CF4 adsorbed on Ru(0001), with a full layer of H in fcc hollows, coverage 0.99 per nm², intact by r2SCAN+rVV10 → q_ads (Bader, net) -0.03 e, ΔΦ -0.06 eV